First-principles data

- (110) surface of molybdenum with a 2×1 superstructure of oxygen in threefold hollows at half-monolayer coverage, C atom (bonded to 3 H and C) of intact adsorbed EtCOOH, coverage 0.89 per nm²: RPBE ΔSCF on r2SCAN+rVV10 geometries (remark: its lab check passed, but had no case like this) C 1s binding energy (referenced to the Fermi level, calibrated to one measured line) 285.31 eV
- pristine (-111) facet of m-HfO2, C atom (bonded to 3 H and C) of intact adsorbed EtSH, coverage 0.76 per nm²: HSE06 ΔSCF on r2SCAN+rVV10 geometries (remark: its lab check passed, but had no case like this; at best metastable, as a reacted form is lower) C 1s core-electron binding energy (CEBE) from the adsorbate-free substrate's vacuum level on a scale anchored to one measured line 290.24 eV
- TiN(111) with a mixed O/OH termination (O:OH = 2:1) filling all sites of the next N layer, C atom (in C7H18NSi, which has no bond to the surface; bonded to 2 H, N and C; one of 2 alike) of reacted trimethyl(pyrrolidino)silane (turned into C7H18NSi (with H from the slab, with no bond to the surface)), coverage 1.08 per nm²: r2SCAN ΔSCF on r2SCAN+rVV10 geometries (remark: its lab check passed, but had no case like this; an idealized termination; other products may be lower; the hole is probably overscreened in this small cell; a charge-transfer final state, so the main line may lie higher) C 1s binding energy (referenced to the Fermi level, calibrated to one measured line) 287.62 eV
- gaseous tris(tert-butyl)aluminium (Al(tBu)3), C atom (bonded to 3 C and Al; one of 3 alike), isolated molecule: PBEsol ΔSCF on r2SCAN+rVV10 geometries (remark: its lab check passed, but lacked some of these elements) carbon 1s ionisation energy referred to the vacuum level and calibrated against one measured line 289.58 eV, ΔBE(C 1s) vs. gas-phase CH4 (reference C bonded to 4 H) -1.26 eV
- α-cristobalite SiO2(101) with OSiMe3 and OH coverages of 2.4 and 2.4 nm⁻², C atom (in C5H2F6O2; bonded to H and 2 C) of reacted hexafluoroacetylacetone (enol) (turned into C6H5F6O2 (with CH3 from the slab, on Si)), coverage 0.61 per nm²: PBEsol ΔSCF on r2SCAN+rVV10 geometries (remark: its lab check passed, but had no case like this; one of several forms of this termination; other products may be lower) C 1s core-electron binding energy (CEBE) from the adsorbate-free substrate's vacuum level on a scale anchored to one measured line 289.56 eV
- bare RuAl(110), C atom (bonded to 3 H and C; one of 2 alike) of intact adsorbed SiH3(NEt2), coverage 1.00 per nm²: r2SCAN ΔSCF on r2SCAN+rVV10 geometries (remark: its lab check passed, but had no case like this; at best metastable, as a reacted form is lower) C 1s binding energy (referenced to the Fermi level, calibrated to one measured line) 284.88 eV
- hydroxyl-covered (0001) face of alpha-Al2O3 bearing 15.3 bridged OH groups per square nanometre, C atom (bonded to 3 H and C; one of 3 alike) of intact adsorbed GaEt3, coverage 0.73 per nm²: r2SCAN ΔSCF on r2SCAN+rVV10 geometries (remark: its lab check passed, but had no case like this) C 1s core-electron binding energy (CEBE) from the adsorbate-free substrate's vacuum level on a scale anchored to one measured line 288.85 eV
- β-Si3N4(0001) with 6.0 NH2 and 6.0 NH per nm², C atom (in CH5InN; bonded to 3 H and In) of the adsorbed product of the step N-InMe2* + NH3 → N-InMe(NH2)* + CH4 (earlier: InMe3 binds at N-H and loses Me as CH4), coverage 0.67 per nm²: r2SCAN ΔSCF on r2SCAN+rVV10 geometries (remark: its lab check passed, but had no case like this; the product may have lower forms) C 1s core-electron binding energy (CEBE) from the adsorbate-free substrate's vacuum level on a scale anchored to one measured line 287.74 eV